Compound & Case & Method & Remark & Relative energy ΔE referenced to 0.75 perovskite SrTiO$_{3}$ and 0.25 perovskite CaZrO$_{3}$ [meV per formula unit] \\
\hline
(111)-oriented SrTiO$_{3}$/CaZrO$_{3}$ perovskite superlattice & repeating sequence of 3 then 1 cation planes, unstressed cell & LDA & not checked against measurements & 107.1 \\